r2SCAN gives Ti$_3$Ir$_2$CuGaAl$_2$ (space group Amm2, #38) a compression modulus of 178 GPa.

r2SCAN predicts that Na$_4$Ti$_5$O$_{12}$ (space group P$\bar{3}$, #147) has a minimum titanium–oxygen bond distance d$_{min}$ of 1.83 angstrom and a minimum sodium–oxygen bond distance d$_{min}$ of 2.30 angstrom.